First-principles data

| Crystal | Space group | System | Functional | K_0 [GPa] |
|---|---|---|---|---|
| Rb3TeO3F3 | R3, rhombohedral | on the lattice of Cs3TeO3F3 | SevenNet-l3i5 (machine-learned potential) | 14 |
| CdInSbTe | R3m, rhombohedral | - | GGA-PBEsol | 42 |
| WPdTe3Se | P3m1, trigonal | - | PET-OMAD-S (machine-learned potential) | 55 |
| Ag-Cu compound Ag2Cu7 | Immm, orthorhombic | - | GGA-PBEsol | 149 |